| Formula | Functional | Remark | Closest Al separation at the energetically most favourable adsorption site [Å] | z$_{ad}$ − z$_{top}$(clean) at the lowest-energy site [Å] | Bader charge at the preferred adsorption site [e] | Magnitude of the Hirshfeld atomic spin population N↑ − N↓ of the adatom at the minimum-energy site [μ_B] |
|---|---|---|---|---|---|---|
| lone Co adatom on 3% biaxially compressed Al(111) | r2SCAN+rVV10 | the adatom is metastable, as it's lower once it enters or rearranges the surface; functionals disagree on its spin | 2.37 | 1.68 | -1.33 | 1.92 |